First-principles data

MS1 gives MgIr$_2$O$_6$ [No. 65] a density of states within about 0.4 eV of the Fermi level of 0.457 states/eV per atom.
DFT (LDA) predicts that Ba$_2$Os$_3$O$_8$ [No. 12] has a density of states within about 0.4 eV of the Fermi level of 0.606 states/eV per atom.
OFR2 gives Al$_2$B$_5$N$_4$As$_3$ [No. 44] (in the Al$_2$B$_5$N$_4$P$_3$ lattice) a density of states within about 0.4 eV of the Fermi level of 0.181 states/eV per atom.
MS2 gives Fe$_8$Al$_3$ [No. 166] (ferromagnetic configuration) a density of states within about 0.4 eV of the Fermi level of 0.724 states/eV per atom, a spin polarisation near the Fermi level of -30.29 % and a largest spin moment on one atom of 2.326 μB.